Task: estimate the DD-PBE0 on HSE06 geometries result for the hydrogen-zinc pair (H_i–Zn_Al) in sapphire (alumina) (charge +1, spin 1/2, about C1 symmetry, nucleus: Al with 6 O at 1.84 to 1.95 Å, 1.93 Å from the atom with the most spin) (remark: the isotropic part lacks core polarization).
Answer: ²⁷Al isotropic hyperfine coupling constant -15.7 MHz and axial part b of the aluminum-27 hyperfine interaction (A∥ = A_iso + 2b) 1.02 MHz

Q: What does r²SCAN give for Co diffusion along the Σ5 (310)[001] symmetric tilt grain boundary in fcc Ir (remark: this method missed its lab check)?
A: The activation enthalpy of diffusion in the [001] direction, including any defect formation enthalpy is 2.06 eV, the activation enthalpy of diffusion in the [1-30] direction, including any defect formation enthalpy is 2.36 eV, the minimum activation energy over directions, referenced to bulk diffusion is -2.01 eV and the effective boundary activation energy with segregation, Qgb + E_seg, minus the bulk activation energy (lowest-Q direction) is -2.12 eV.

Q: What does PBEsol (partly with r2SCAN force constants) + T-matrix and Boltzmann transport give for a copper-for-silicon substitution (Cu_Si) in 3C-silicon carbide (charge -1, 2 unpaired electrons, no free-carrier scattering, 1e20 defects/cm³) (remark: the same calculation in r2SCAN missed its lab check on dopants that give free carriers; the defect's scattering is probably a little low; leaves out scattering by the defect's spin or reorientation; may not be converged in the phonon mesh; rough, as its electronic state depends on the k-points; sensitive to a small gap between the defect's levels)?
A: The reduction in lattice thermal conductivity at 300 K is 78 % and the increase in inverse thermal conductivity at 300 K is 7.3 m K/kW.

Q: What does r2SCAN+rVV10 give for the reaction O-H* + O-La(C5H5)2* → (O)2La(C5H5)* + CpH (later ligand exchange; following O-H* + LaCp3 → O-La(C5H5)2* + CpH; the grafted La is bonded to one O and two OH of the surface) on a-SiO2 surface with an areal OH density of 4.1 × 10¹⁴ cm⁻² (1.45 nm² cell) (remark: not checked against measurements; one patch of a glass that a learned potential made)?
A: The E(separated products) − E(initial state) is 0.84 eV, the reaction energy with the products still adsorbed is -0.01 eV and the gaseous product desorption energy is 0.85 eV.

Task: estimate the r2SCAN+rVV10//rev-vdW-DF2 result for atomic Br adsorbed on Mo(321) precovered with 7.2 Br per nm² (1.11 nm² cell) (remark: the same calculation in rev-vdW-DF2 missed its lab check on clean surfaces).
Answer: binding energy to the surface (negative if bound) -3.48 eV and adsorption energy difference from the bare surface (positive if weaker) 0.99 eV

Task: estimate the ωB97M-V/SMD//B3LYP-D4 result for the reaction Si(CH3)3-NHSiH3 + HO2⁻ (aq, Si-N cleavage, anion O-O bond kept, SiCN cluster model) (3 further explicit waters, etchant at 1 mol/L, direct path with no adduct) (remark: this method missed its lab check).
Answer: complexation free energy at 25 °C (reactant complex minus separated reactants) 25.3 kJ mol⁻¹, G(TS) − G(separated reactants) at 25 °C for forming Si-O, breaking Si-N and transferring H 81.7 kJ mol⁻¹ and ΔGPC relative to isolated reactants (T = 25 °C) -6.2 kJ mol⁻¹

Task: estimate the RPBE on r2SCAN geometries result for Ge migration by the vacancy mechanism in Ta2C (space group P-3m1) (on Ta's site, paired with a vacancy of Ta) (remark: not checked against measurements).
Answer: solute–vacancy binding energy (positive = attractive) 1.54 eV

Task: estimate the TASK on r2SCAN+rVV10 geometries result for (001)-oriented polar orthorhombic ZrO2 (space group Pca2_1) between short-circuited (110)-oriented molybdenum electrodes (8 cation planes thick, bcc Mo strained to fit the film, abrupt single-domain model, polarization counted from cubic fluorite, with 1 O removed for each outermost cation at its top interface, polarized toward the top interface) (remark: not checked against measurements).
Answer: E⊥ in the film (normal to the film plane, negative if opposing P) -5.8 MV/cm

Task: estimate the ωB97M-V/SMD//B3LYP-D4 result for water attack facilitated by H3PO4(aq) on the SiN_x model cluster Si(NHSiH3)2(NH2)-NHSiH3 with rupture of the Si–N bond (3 further explicit waters, etchant at 1 mol/L, associative path) (remark: this method missed its lab check; another of the molecules may react from a side branch more easily; ωB97M-V's Si-N barriers are far below those from measured etch rates).
Answer: Gibbs free energy barrier at 25 °C (largest rise from the reactants or any preceding minimum) 33.0 kJ mol⁻¹ and log10(k_Eyring/s⁻¹) per bond at 25 °C with 1 mol/L etchant 7.0

Q: What does r2SCAN+rVV10 give for Ge(100)-(2×1) with one SH and one H on each dimer (SH all on the same side of the row) and adsorbed PH3 (coverage 0.78 per nm², intact) (remark: not checked against measurements)?
A: The ΔE_ads (negative means binding) is -0.23 eV.

Task: estimate the r2SCAN ΔSCF on HSE06 geometries result for an O atom (bonded to 2 Si at 1.63 Å with an angle of 135°; 4.0 Å from the defect's centre; 4.5 Å into the amorphous SiO2 from the other interface) at interstitial H (charge +1; 6.7 Å into the amorphous SiO2 from the interface) in a stack of monoclinic HfO2(001) on amorphous SiO2 (remark: atoms' shifts narrowly missed their lab check; one small model of the interface; includes this model's interface dipole).
Answer: ΔEB(O 1s) relative to the average inside defect-free monoclinic HfO2 2.77 eV

Task: estimate the LAK on r2SCAN geometries result for an O atom (bonded to 2 In and 1 Ga; 2.90 Å from the defect) at an O vacancy holding two H (charge 0; as two H on metals; the missing O was bonded to 1 In and 2 Ga; nearest metals Ga at 2.1 Å, In at 2.1 Å, Ga at 2.4 Å, Ga at 3.2 Å and In at 3.7 Å) in amorphous In-Ga-Zn-O (In:Ga:Zn = 3:2:1) (remark: such values missed their lab check; a learned potential made the glass).
Answer: ¹⁷O quadrupole coupling constant (C_Q) 3.61 MHz

Task: estimate the optB88-vdW//rev-vdW-DF2 result for the dissociation of adsorbed RuOF4 into adsorbed RuF4 and O on CH3-precovered Ru(0001) (5.9 CH3 per nm²) (1.02 nm² cell) (remark: the same calculation in rev-vdW-DF2 missed its lab check on clean surfaces' barriers; any barrier to entering the layer is left out).
Answer: transition-state energy relative to the gas-phase reactant -4.49 eV

Q: What does optB88-vdW//rev-vdW-DF2 give for the reaction Al(hfac)* → Al* + hfac* on Al-terminated θ-CuAl2(001) precovered with 8.2 F per nm² (1.83 nm² cell, hfac: hexafluoroacetylacetonate) (remark: this method puts whole depositions too far uphill; the surface itself rearranges; the layer rearranges into a lower form than its reference; an adsorbed state may be short-lived; may include a further rebuilding of the surface)?
A: The reaction energy at infinite separation of the adsorbed species is 0.01 eV.

Q: What does DD-PBE0 on HSE06 geometries give for the tantalum-lanthanum pair (Ta_Zr–La_Zr) in m-zirconia (charge -1, spin 1/2, about C1 symmetry, nucleus: Zr with 7 O at 2.05 to 2.27 Å, 3.41 Å from the atom with the most spin) (remark: not checked against measurements)?
A: The ⁹¹Zr quadrupole coupling constant CQ is -23.5 MHz.

Q: What does ωB97X-D3(BJ) give for the transition state of the gas-phase ligand exchange RhF6 + TiCl4 → RhClF5 + TiCl3F (quartet path)?
A: The r(Rh–F) for the bond being broken is 3.11 Å, the Mayer bond order of the scissile rhodium–fluorine bond is 0.04, the r(Ti–Cl) for the bond being broken is 2.45 Å, the Mayer bond order of the scissile titanium–chlorine bond is 0.59, the d(Rh–Cl) of the forming bond is 3.55 Å and the Mayer bond order (MBO) of the Rh–Cl bond being formed is 0.06.

Q: What does PBEsol give for Ni at the Rh(111)/Ti(0001) coincidence interface (one solute atom per 1.00 nm², matched at 16:13 surface cells, rotated by 13.9°, Ti strained by 1.6% and 1.6%) (remark: not checked against measurements; an idealized interface, with no sites tried inside the Ti; a lower structure may exist)?
A: The solute segregation energy to the lowest-energy site from a substitutional site in bulk Rh (negative if bound) is -0.23 eV.

Task: estimate the r²SCAN result for an O atom (bonded to 3 Ga; 3.25 Å from the defect) at an O vacancy with one H 2.9 Å away (charge -1; as H on metal; the missing O was bonded to 4 Ga; the metals nearest to the vacant site are Ga at 1.4 Å, Ga at 1.5 Å, Ga at 2.4 Å, Ga at 3.5 Å and Ga at 3.8 Å) in amorphous indium gallium oxide with an atomic In:Ga ratio of 1:5 (remark: such values missed their lab check; a learned potential made the glass; metals trap two of the electrons, and in HSE06 such forms are almost never as stable as charge +1).
Answer: ¹⁷O quadrupole coupling constant (C_Q) 6.09 MHz and asymmetry parameter η of the electric field gradient tensor 0.28

Task: estimate the ωB97X-D3(BJ) result for the product complex of the gas-phase ligand exchange HfF4 + In(CH3)3 → Hf(CH3)F3 + In(CH3)2F (singlet).
Answer: entropy minus the summed entropies of the isolated reactants, all at 1 bar and 298 K -150.2 J/(mol K), d(F–In) of the additional bond between the reactants 2.20 Å, Mayer bond order for the additional inter-reactant F-In bond 0.27 and sum of Hirshfeld charges on the atoms of the first reactant -0.27 e

Task: estimate the LDA result for a bilayer of GaSe-type Ga2SSe (S-Ga-Ga-Se from the bottom) on HfS2 in AbC CbbC stacking (sites lettered from the bottom, anions in capitals, strained to a common lattice) (remark: not checked against measurements).
Answer: energy relative to AbC AccA stacking 59.77 meV per unit cell, spacing of the atomic planes bounding the van der Waals gap 3.527 Å and electrostatic potential step Δφ across the slab (vacuum above minus below) 383.8 mV

Q: What does ωB97M-V//ωB97X-D3(BJ) give for the gas-phase protolysis RuCl3F + HF → RuCl2F2 + HCl?
A: The Eckart tunneling factor at the highest transition state (100 °C, quintet path) is 1, the Eckart tunneling factor at the highest transition state (200 °C, quintet path) is 1, the Eckart tunneling factor at the highest transition state (300 °C, quintet path) is 1 and the Eckart tunneling factor at the highest transition state (400 °C, quintet path) is 1.

Task: estimate the r2SCAN+rVV10 result for the reaction Ge-Ge + HCl → Ge-Cl + H-Ge of one molecule with one Ge-Ge bond in amorphous GeSe network (at one 2.5 Å bond picked as typical, with the attacked Ge bonded to 3 Se and 1 Ge, and the leaving Ge to 4 Ge at angles of 82°, 107° and 112° to the bond) (remark: this method missed its lab check on reaction energies; a learned potential made the glass).
Answer: overall reaction energy from the free gas molecule and guest-free glass to the product (negative if downhill) 0.11 eV

Q: What does HSE06 on r2SCAN geometries give for an O atom (bonded to 2 Ga and 1 Zn at 1.84 to 2.07 Å) (the higher in coupling of 2 such) in amorphous gallium zinc oxide with an atomic Ga:Zn ratio of 2:1 (defect-free, quenched sample 5) (remark: such values missed their lab check; a learned potential made the glass)?
A: The ¹⁷O quadrupole coupling constant (C_Q) is 5.65 MHz.

Q: What does HSE06 give for a Ga vacancy near the interface between HfO2 and GaN(0001) (3.5 Å into the GaN from interface 1, the Ga face, (0001), of GaN against HfO2, at a site bonded to 4 N) (remark: one site in one model; a metastable level; a broken-symmetry spin state; this method missed its lab check)?
A: The trap energy ET − EV for the 0/-1 transition, with respect to the GaN valence band is 0.97 eV, the (0/-1) charge transition level below the CBM of GaN is 2.24 eV, the thermodynamic transition level ε(0/-1) relative to the valence band maximum of amorphous HfO2 is 2.06 eV and the Ec − E(0/-1), amorphous HfO2 is 3.49 eV.

Task: estimate the PW6B95-D3(BJ)//ωB97X-D3(BJ) result for the product complex (PC) for the abstraction In(CH3)3(g) + NH2(g) → In(CH2)(CH3)2(g) + NH3(g) (doublet) (remark: not checked against measurements).
Answer: H − H(separated reactants) at 298 K -79.9 kJ mol⁻¹

Task: estimate the HISS result for the C_Si defect near the polar-face SiO2/4H-SiC interface (3.8 Å into the 4H-SiC from interface 2, the C face, (000-1), of 4H-SiC against SiO2) (remark: one site in one model; shallow levels aren't counted).
Answer: lowest-energy charge state throughout the 4H-SiC gap 0.00 e

Q: What does HISS give for an O vacancy defect near the interface of an amorphous SiO2 film with a β-Ga2O3(-201) substrate (0.9 Å into the β-Ga2O3 from interface 2, at a site bonded to 3 Ga, Fermi level at the VBM of β-Ga2O3, against O2 molecules) (remark: one site in one model; not checked against measurements)?
A: The E^f (q = +1) is 1.99 eV and the E^f (q = 0) is 4.58 eV.

Q: What does HSE06 on r2SCAN+rVV10 geometries give for a polar o-phase (Pca21) HfO2 (010) film with 6 layers of metal ions and vacuum on both sides (polar axis c, with 1 × (O replaced by 2 F) on each face per 26 Å² cell) (remark: not checked against measurements; the bare film is only metastable)?
A: The reaction energy relative to the bare film per O replaced by 2 F, consuming HF and releasing H2O (negative if favorable) is -2.513 eV and the change in ionization potential relative to the bare film (from the bulk VBM, averaged over both surfaces) is 1.33 eV.

Task: estimate the r2SCAN+rVV10 result for a shorted capacitor of polar (Pca21) Hf0.5Zr0.5O2 (001) between Mo(110) electrodes (8 cation planes thick, ordered alloy, bcc Mo strained to fit the film, abrupt single-domain model, polarization counted from cubic fluorite, with Mo in place of all the outermost cations and 1 O added for each outermost cation at its top interface, polarized away from the top interface, planes counted from the interface that the polarization points away from) (remark: not checked against measurements; the film became distorted at an interface).
Answer: layer-resolved out-of-plane cation–anion polar shift (cation layer 7) 0.22 Å

Task: estimate the HSE06 on r2SCAN geometries result for an O atom (neighbours Ga at 1.88 Å (which has 3 O), In at 2.10 Å (5 O), In at 2.14 Å (5 O); 2.59 Å from the defect) at an O vacancy with one H 2.7 Å away (charge -1; as H on metal; the missing O was bonded to 3 In; the metals nearest to the vacant site are Ga at 1.6 Å, In at 2.1 Å, In at 2.1 Å, In at 2.2 Å and In at 3.9 Å) in amorphous In-Ga-Zn-O (In:Ga:Zn = 10:1:1) (remark: such values missed their lab check; a learned potential made the glass; it may ionize in a larger cell; metals trap two of the electrons, and in HSE06 such forms are almost never as stable as charge +1).
Answer: ¹⁷O quadrupole coupling constant (C_Q) 4.89 MHz and asymmetry parameter η of the electric field gradient tensor 0.80

Q: What does LAK on r2SCAN geometries give for a Zn atom (bonded to 4 O; 3.90 Å from the defect) at interstitial H (charge +1; as a hydroxyl; nearest metals Ga at 2.3 Å, Ga at 2.4 Å, Zn at 2.5 Å, Zn at 2.9 Å and Ga at 3.1 Å) in amorphous In-Ga-Zn-O (In:Ga:Zn = 1:3:2) (remark: such values missed their lab check; a learned potential made the glass; includes a lasting rearrangement of the glass)?
A: The ⁶⁷Zn quadrupole coupling constant (C_Q) is -6.4 MHz.

Task: estimate the ωB97M-V/SMD//B3LYP-D4 result for H3O⁺-mediated Si–N hydrolysis in the SiN_x cluster model Si(NH2)3-NH2 in aqueous acid (4 further explicit waters, etchant at 1 mol/L, associative path) (remark: this method missed its lab check; the change with temperature is unreliable; ωB97M-V's Si-N barriers are far below those from measured etch rates).
Answer: Gibbs free energy barrier at 80 °C (largest rise from the reactants or any preceding minimum) 36.1 kJ mol⁻¹, log10(k_Eyring/s⁻¹) per bond at 80 °C with 1 mol/L etchant 7.5, Gibbs free energy barrier at 160 °C (largest rise from the reactants or any preceding minimum) 33.9 kJ mol⁻¹ and log10(k_Eyring/s⁻¹) per bond at 160 °C with 1 mol/L etchant 8.9